DFT results

Compound, Space group, Functional, Shear modulus [GPa], E-modulus [GPa]
orthorhombic ScHf2N3, No. 71, DFT-PBEsol, 185, 449
In3S4, C2/m, DFT-r2SCAN, 31, 77
monoclinic CaLaO2(O2), No. 8, DFT-r2SCAN, 27, 72
orthorhombic Sc5GaGe2, No. 63, DFT-r2SCAN, 69, 163
Rb5AlO4, P21/c, DFT-r2SCAN, 9, 25
tetragonal InPS4, No. 82, DFT (LDA), 14, 37
hexagonal Sc7Si12, No. 175, DFT-PBEsol, 65, 161
rhombohedral YMg3Hf12C4N12, No. 166, DFT-r2SCAN, 190, 453
trigonal Ga2TaO3, No. 162, r2SCAN+rVV10, 40, 104
RbWN2, Fd-3m, DFT-r2SCAN, 17, 48
orthorhombic Cu2HgSiTe4, No. 31, r2SCAN+rVV10, 24, 63
trigonal SnO (tin monoxide), No. 159, r2SCAN+rVV10, 23, 59
hexagonal MoO3 (molybdenum trioxide), No. 176, DFT-r2SCAN, 27, 67
tetragonal InSnTaO6, No. 102, DFT-r2SCAN, 94, 245
Nb5CoAl2, I4/mcm, DFT-PBEsol, 46, 127
MnCrVO6, P-421m, r2SCAN+U, 113, 293